First-principles data

formula; symmetry; system; method; result
Li₂ZnSi; #216; -; GGA-PBEsol; enthalpy of formation -0.28 eV per atom
Mg5CdZn2O8; P4/mmm; at 2.5 GPa; HSE; calculated Eg 2.51 eV